Al5P3AsSb [R3m], (11-20) surface, 6.0 Å film; r2SCAN meta-GGA; valence band maximum below the vacuum level: 5.33 eV
KLiS [P6₃/mmc, No. 194], (112̄0) slab, 8.3-Å-thick slab; r2SCAN+D3(BJ)-ATM; valence band maximum below the vacuum level: 4.34 eV
CaMgP₂Se₆, 2D slab; HISS; valence band maximum below the vacuum level: 7.22 eV
BiSF, O substituting for S in a sheet, 14.3% O; DFT (PBEsol) (remark: doubtful); valence band maximum below the vacuum level: 7.00 eV